Crystal	Symmetry	Case	Method	Remark	Result
Nb3TaGe2Se2	C2, no. 5	-	WC	-	calculated band gap 0.00 eV
arsenopyrite (iron arsenide sulfide)	-	(010) facet, slab thickness = 11.2 Å	DFT-PBEsol	doubtful	nearest-neighbor distance averaged over all atoms 2.190 Å; separation of the film's two opposite outermost atomic planes 9.926 Å; min. internuclear distance 2.070 Å